First-principles data

NbPd2 (Immm), at 2 GPa by LDA → volume 14.8 Å³ per atom
CsZn4BiAs2 (P4/mmm), -2% uniaxial strain along [001] by HISS (remark: doubtful) → calculated min. direct gap 0.284 eV
SrLuZn2Ga2 (No. 164) by GGA-PBEsol → elastic stiffness c33 82.97 GPa, elastic stiffness c44 34.00 GPa, free-carrier plasma energy averaged over all directions 4.319 eV, ħω_p,ab 4.702 eV, ωp ∥ c 3.425 eV, direction-averaged ρλ 16.99 10⁻¹⁶ Ω m²
SrTeSO6 (R3) by HSE06+D3 → calculated Eg 4.25 eV
Ag2ZnIn2Se4S (No. 8) by r²SCAN → polycrystalline transverse sound velocity 1.744 km/s, elastic Debye temperature θD 196.9 K
TiPtPd (No. 129) by r²SCAN → lowest optical-branch frequency at the BZ center (negative for an imaginary mode) 73.98 cm⁻¹
Rb2AuH5 (No. 107), +1.2% biaxial strain in the (001) plane by PET-MAD-S 1.6+D3(BJ) (machine-learned potential) → strain energy 0.328 meV/atom, average in-plane normal stress (+ tensile, − compressive) 0.279 GPa
HfSn2S6 (No. 162) by r2SCAN+D3(BJ) → volume 23.1 Å³ per atom
RbCsPtF6 (No. 149) by GGA-PBEsol → average electron effective mass 3.34 m_0
Sn3S5Se (No. 157), +1.5% biaxial strain in the (0001) plane, other dimensions held by rVV10 → strain energy 4.655 meV/atom, average in-plane normal stress (+ tensile, − compressive) 1.988 GPa
ordered Na2Al0.5In0.5I3 (No. 12) by OFR2 (remark: doubtful) → average electron effective mass 0.32 m_0
Cs6AgAuO2 (No. 187) by r2SCAN+D4 → direction-averaged optical dielectric constant 4.574, directionally averaged long-wavelength refractive index 2.139
CsLiMgTe2 (No. 12) by r²SCAN → average electron effective mass 0.29 m_0
ordered PbZnS0.5Se1.5 (No. 160), on the lattice of Hg2Zn2SSe3 by MACE-MPA-0 (machine-learned potential) → lowest optical-branch frequency at the BZ center (negative for an imaginary mode) -42.47 cm⁻¹
Sc2Ge2Te7 (No. 12) by r²SCAN → E_form -0.46 eV per atom
NbNiCuAl (No. 216), on the lattice of ZrNiCuAl by GGA-PBEsol → near-Fermi-level density of states (DOS, window half-width ≈ 0.2 eV) 0.610 states/eV per atom, Fermi velocity averaged over the Fermi surface 3.619 10⁵ m/s, largest on-site spin moment 0.000 Bohr magnetons
ordered Ga0.75Al0.25P0.25As0.75 (No. 25), +1.5% biaxial strain in the (001) plane, other dimensions held by HSE → calculated min. direct gap 1.712 eV
Sc2AlN3 (No. 164), -0.5% biaxial strain in the (0001) plane by HSE → calculated min. direct gap 3.021 eV
In2N (R-3m) by r²SCAN (remark: without LO-TO splitting) → highest Γ-point phonon frequency 310 cm⁻¹
YWN3 (R3c), -3% uniaxial strain along [11-20] by GGA-PBEsol → volume 11.9 Å³ per atom
chalcopyrite CdSiSb2 by r²SCAN → density ρ 5.244 g cm⁻³, average distance from each atom to its closest neighbor 2.655 angstrom, unit cell dimension a 6.348 angstrom, lattice constant c 12.07 angstrom, average Si-site bond length (4 nearest neighbors) 2.601 angstrom
WMoS4 (P-6m2), +3% biaxial strain in the (0001) plane by PBEsol on HSE06 bands + spin-orbit coupling → isotropic average of the electron mobility at T = 300 K 305.5 cm²/(V s), mean electron mobility in the plane of strain at 300 K 458.2 cm²/(V s), electron mobility perpendicular to the strained plane at 300 K 0.011 cm²/(V s), orientation-averaged mobility of holes at 300 K 1019 cm²/(V s), hole mobility at 300 K averaged over directions in the strained plane 1282 cm²/(V s), hole drift mobility perpendicular to the plane of strain (T = 300 K) 494.8 cm²/(V s)
MgBeGe2As2P2 (No. 5) by PET-OMAD-S (machine-learned potential) → E_form -0.20 eV per atom
VHf2NbC4 (No. 65), on the lattice of VTa2NbC4 by optPBE-vdW → near-Fermi-level density of states (DOS, window half-width ≈ 0.2 eV) 0.385 states/eV per atom
LaScRhSi2 (No. 119) by r2SCAN-L (remark: doubtful: it includes the strain energy of another functional's geometry) → E_form -0.90 eV per atom
Na3MnH6 (No. 148), -3.6% biaxial strain in the (11-20) plane by LDA → largest on-site spin moment 2.333 Bohr magnetons
LuCuSi (No. 186), +3% biaxial strain in the (0001) plane, other dimensions held by HSE → calculated Eg 0.00 eV
TaNiGa (F-43m), -1% biaxial strain in the (001) plane by PET-OMat-S (machine-learned potential) → volume 15.6 Å³ per atom
ordered PbS0.2Se0.8 (No. 12) by HSE → calculated Eg 0.79 eV
SrCa2Ag (No. 99) by TM (remark: doubtful: it includes the strain energy of another functional's geometry) → E_form -0.06 eV per atom
LaMn2AlGaSi (No. 99) by r²SCAN (remark: doubtful: it relaxed to a cell whose proportions differ from the given one's by over 8%) → volume 19.5 Å³ per atom
HgP2 (No. 33) by r²SCAN (remark: doubtful) → average electron effective mass 0.24 m_0